First-principles data

compound; symmetry; functional; B0 [GPa]
ZrGeTe3; Pnma, No. 62; r²SCAN+rVV10; 22
ScCo3B2; P6/mmm; r²SCAN; 226
Nb2WSi2 (niobium tungsten silicide); P4/mbm, No. 127; r²SCAN; 226
Cd4SeS3; Pmn21, No. 31; r²SCAN; 58